## Se3Te3VZr2 [P3m1, trigonal]
DFT-PBE results
remark: doubtful: it includes the strain energy of another functional's geometry
formation energy: -0.87 eV per atom